First-principles data

r2SCAN+rVV10 predicts that Ga2HfS4 (P63/mmc) has a total magnetic moment per atom of 0.00 Bohr magnetons per atom.
r2SCAN+rVV10 gives Ba2SrCl6 (P-62m) a total magnetic moment per atom of 0.00 Bohr magnetons per atom.